Calculated properties

Compound; Symmetry; Case; Method; Remark; Result
MgTi2Pt2 intermetallic; P4/mbm; -; HSE; doubtful: it includes the strain energy of another functional's geometry; formation energy per atom -0.88 eV/atom
CaNiAl intermetallic; Pbcm; (0 1 0) facet, 3.7-Å-thick slab; r²SCAN; -; "avg. NN distance r_NN 2.376 Å; separation of the film's two opposite outermost atomic planes 3.178 Å; separation of the closest pair of atoms 2.324 Å"
Sr4SnO6 (strontium tin oxide); R-3c; Ga_Sn, substituted fraction x = 1/4; GGA-PBEsol; -; "net spin magnetization integrated over the cell 0.999 μ_B; maximum site-projected spin moment 0.087 μ_B"
Sc3Rh4Zn; R-3m; (10-10) surface, 6.4 Å film; r2SCAN+SOC; doubtful: it includes the strain energy of another functional's geometry; surface energy γ 2.01 J/m²
RaO (radium oxide); P6_3/mmc; (11-20) facet, 15.5-Å-thick slab; r2SCAN+SOC; -; conduction band minimum below the vacuum level 0.79 eV
CsTiTe2 (cesium titanium telluride); C2/c; (0 0 1) facet, 11.8-Å-thick slab; GGA-PBEsol; -; net spin moment 0.25 μB/atom
MgLa2MoO6 (magnesium lanthanum molybdenum oxide); C2/m; -; HSE; -; "near-Fermi-level density of states (DOS, window half-width ≈ 0.4 eV) 0.002 states/eV per atom; maximum site-projected spin moment 1.196 μ_B"
Ca3V2O7 (calcium vanadium oxide); I4/mmm; -; BEEF-vdW; -; near-Fermi-level density of states (DOS, window half-width ≈ 0.4 eV) 0.311 states/eV per atom